Al2Ga2InAs5 (space group R3m)
functional: PET-OMAD-S (machine-learned potential)
bulk modulus: 62 GPa

Ni4Pt6CoFe (space group I4/mmm)
functional: GGA-PBEsol
density of states within about 0.4 eV of the Fermi level: 1.257 states/eV per atom
spin polarisation near the Fermi level: -34.58 %
largest spin moment on one atom: 2.952 μB
energy of mixing from CoPt3Ni2 and FePt3Ni2 in the P4/mmm structure: -7.935 meV/atom

monoclinic HfO2 (space group P21/c), (001) surface, 10.3 Å film
functional: GGA-PBEsol
surface energy: 1.73 J/m2

NiPdIr2Si2Ge2 (space group Pm)
functional: r2SCAN meta-GGA
remark: doubtful: it includes the strain energy of another functional's geometry
energy of mixing from Ir2PdNiSi4 and Ir2PdNiGe4 in the Pm structure: 40.49 meV/atom

(110)-oriented zinc-blende ZnO surface, 9.7 Å slab
functional: HSE06@PBE
electron affinity: 4.73 eV
lab value: ZnO (P63mc): electron affinity 4.5 eV

ZnPbO2 (space group P4/nmm), with +2% equibiaxial strain parallel to (001) in the ordered crystal's frame
functional: GGA-PBEsol
lattice constant a: 4.060 Å
lattice constant c: 8.738 Å

(110)-oriented Co2MoNb3 surface (space group Fmm2), 6.4 Å slab
functional: PET-OMat-S (machine-learned potential)
surface energy: 2.52 J/m2

IrSrO3 (space group Cmcm), neutral Sr-site vacancy (VSr), supercell size: 30 atoms, reference: pure elements
functional: MACE-MPA-0 (machine-learned potential)
formation energy: 4.87 eV

Au4N3BrCl2 (space group C2)
functional: PBE+D3(BJ)
remark: doubtful: it includes the strain energy of another functional's geometry
formation energy: 0.79 eV/atom

CdPbSeTe (space group R3m)
functional: GGA-PBE
remark: doubtful: so small a gap may close between the k-points
calculated band gap: 0.06 eV

ZrSSe (space group P-3m1)
functional: PBE+D3(BJ)
calculated smallest direct gap: 1.128 eV

(110)-oriented Ru2CrLi surface (space group Fm-3m), 8.2 Å slab
functional: r2SCAN meta-GGA
remark: doubtful
density of states within about 0.2 eV of the Fermi level: 0.929 states/eV per atom

La2Si3N4O3 (space group P-42_1m)
functional: WC
calculated widest gap near the Fermi level: 2.826 eV
calculated gap between filled and empty levels: 2.826 eV

(110)-oriented LiAsSe2 surface (space group C2/m), 5.4 Å slab
functional: HSE06+D3(BJ)
electron affinity: 4.76 eV

GaSc3O6 (space group R-3), Pb substituting for Sc (site 1 of 2), 1 in 12
functional: r2SCAN meta-GGA
net spin moment of the cell: 1 μB
largest spin moment on one atom: 0.170 μB

(001)-oriented alpha-cesium perrhenate surface, 11.0 Å slab
functional: r2SCAN meta-GGA
mean distance to the nearest neighbour: 1.965 Å
distance between the film's outermost nuclei: 9.303 Å
shortest distance between two atoms: 1.737 Å

TiHfN2Cl2 (space group Pmm2)
functional: PBE+D3(BJ)
remark: doubtful
electron effective mass: 0.48 m_e

γ-sodium metaaluminate
functional: SevenNet-0 (machine-learned potential)
volume: 12.9 Å³/atom

chalcopyrite CuAlS2 (space group I-42d), (110) surface, 7.4 Å film
functional: PET-OMAD-S (machine-learned potential)
surface energy: 0.58 J/m2

orthorhombic CsPbBr3 (space group Pnma), (010) surface, 7.0 Å film
functional: PBEsol+D3
ionization potential: 6.07 eV
lab value: CsPbBr3 (Pnma): ionisation energy 5.91 eV (film, UPS)

HfZnO3 (space group C2/m)
functional: GGA-PBE
mean distance from Hf to its 6 nearest neighbours: 2.117 Å

Al4NiRu (space group R-3m)
functional: LAK
density of states within about 0.4 eV of the Fermi level: 0.471 states/eV per atom

LiF (space group Fm-3m), S substituting for F, 1 in 27
functional: vdW-DF2
substitution energy: 7.46 eV

VSe2 (vanadium diselenide) (space group P-3m1)
functional: PBE+D3(BJ)
density of states within about 0.2 eV of the Fermi level: 0.649 states/eV per atom
mean Fermi velocity: 3.303 10⁵ m/s
spin polarisation near the Fermi level: -0.88 %
largest spin moment on one atom: 0.474 μB